We ran HSE12s on an Al5Ni4Ta(110) slab in P4/mmm (8.0 Å slab) (remark: doubtful: it includes the strain energy of another functional's geometry) and found that its surface energy per unit area is 1.95 J m-2. We ran r²SCAN on Cl substituting for O (site 3 of 6) in Ca7CuPt2O12 in C2 (1 in 24) and found that its cell spin magnetic moment is 1 μ_B and its largest single-site spin moment (m_max) is 0.624 μ_B. We ran GGA-PBEsol on the (110) surface of In2AlAs3 in Cmc21 (8.2 Å film) and found that its ionization energy is 5.28 eV. When a Ru3WTi4(110) slab in P4/mmm (8.6 Å slab) is calculated with r²SCAN, the surface energy per unit area is 2.83 J m-2. When an atomically thin sheet of ordered MoSe1.5Te0.5 in C2/m (1 ML) is calculated with HISS+SOC (remark: doubtful), the ionization energy is 5.78 eV. We ran r²SCAN on a SnAu2In2(0001) slab in P-3m1 (12.8 Å slab) (remark: doubtful) and found that its DOS within ~0.2 eV of EF is 0.392 states/eV per atom. When an Al4NiPtRu2(110) slab in P4/mmm (4.3 Å slab) is calculated with vdW-DF3-opt1 (remark: doubtful: it includes the strain energy of another functional's geometry), the surface energy per unit area is 2.24 J m-2. When a neutral tellurium interstitial (Te_i) in BiYLi2Te4 in P2/m (cell size N_atoms = 32) is calculated with r²SCAN, the maximum host-atom displacement Δr_max is 1.887 angstrom. When an In4Pd5Hf(110) slab in P4/mmm (4.7 Å slab) is calculated with HSE, the calculated energy gap is 0.00 eV. When V4SiSb2 in I4/mcm is calculated with PBEsol+DMFT, the long-time d-shell moment in the paramagnet (maximum over sites) is 0.288 μ_B, the largest instantaneous d-shell magnetic moment is 1.914 μ_B and the QP mass enhancement is 1.337. We ran HSE on a Hf5C4N(001) slab in I4/m (4.6 Å slab) and found that its calculated energy gap is 0.00 eV. When an atomically thin sheet of PtS2 in R-3m (1 ML) is calculated with rev-vdW-DF2, the ionization energy is 6.56 eV. We ran r²SCAN on ordered Sr2ZnSb0.5P1.5 in Cm and found that its effective mass of electrons is 0.64 mₑ. When an Au5MgSr(100) slab in I-4m2 (7.1 Å slab) is calculated with r2SCAN+SOC (remark: doubtful: it includes the strain energy of another functional's geometry), the surface energy per unit area is 0.98 J m-2. We ran r²SCAN on iridium on the cobalt site (Ir_Co) in CuCoCa2N2 in Pmmm (1 of 4 replaced) and found that its ΔE_sub is 0.06 eV. When a sheet of Hf3SnSe8 in P2/m (1 layer) is calculated with rVV10, the cleavage energy is 0.38 J m-2. When an ordered Sn0.5Ge0.5(001) slab in P2_1 (film thickness: 15.1 Å, termination: H) is calculated with HISS, the ionization energy is 5.24 eV. When neutral interstitial oxygen (O_i) in ordered Ta0.0625Nb0.9375 in Cmmm (cell size N_atoms = 32) is calculated with r²SCAN, the DOS within ~0.4 eV of EF is 1.155 states/eV per atom. When a SnCs2Cl2At2(100) slab in I4/mmm (11.1 Å slab) is calculated with r²SCAN, the EA is 2.76 eV. When an Y2GeAs(001) slab in Cmcm (4.0 Å slab) is calculated with HSE, the calculated smallest valence-to-conduction band gap at the same k-point is 0.624 eV. We ran HSE on SnMg3SSe3 in Cm and found that its optical transition energy (median) is 5.286 eV. We ran HSE on ordered Sc1.5In0.5N in P6_3/mmc and found that its elastic tensor component C33 is 268.2 GPa, its elastic tensor component C44 is 87.67 GPa and its ν (Hill average) is 0.199. When a neutral Pd vacancy (site 3 of 5) in Sc3NbPd12 in P4/mmm (32-atom cell) is calculated with v2-sregTM, the DOS within ~0.4 eV of EF is 0.387 states/eV per atom. We ran HSE on MgTiIrPt in I-4m2 and found that its calculated energy gap is 0.00 eV. We ran HSE on ordered In0.8Ga0.2Te0.6Se0.4 in R3m and found that its calculated energy gap is 0.00 eV. We ran r2SCAN+D3(BJ) on an atomically thin sheet of RhBiBr6 in C2 (1 ML) and found that its EA is 4.81 eV. When an Al2PtBa2(11-20) slab in R-3m (6.4 Å slab) is calculated with DFT-LDA, the vacuum work function is 1.93 eV. We ran r²SCAN on the (001) surface of Pt2Cu5 in C2/c (17.0 Å film) and found that its surface energy per unit area is 2.08 J m-2. We ran r²SCAN on the (11-20) surface of Hf3ZrN3 in R3m (4.8 Å film) and found that its vacuum work function is 3.43 eV. When Cs2GeBr3Cl2I in Cm is calculated with r²SCAN, the enthalpy of formation is -1.43 eV per atom. When a film, in (001) orientation, of MoTa3 (approx. thickness: 11 Å, orientation: {332} (parent cubic basis), substitution: W for outermost Ta) is calculated with r²SCAN, the DOS within ~0.2 eV of EF is 0.742 states/eV per atom. When InZnPt in F-43m is calculated with GGA-PBEsol, the elastic tensor component C44 is 18.16 GPa, the ν (Hill average) is 0.430, the polycrystalline longitudinal elastic wave velocity vl is 3.560 km s⁻¹, the transverse elastic wave velocity in the polycrystal is 1.251 km s⁻¹ and the θD from the mean sound velocity is 157.7 K.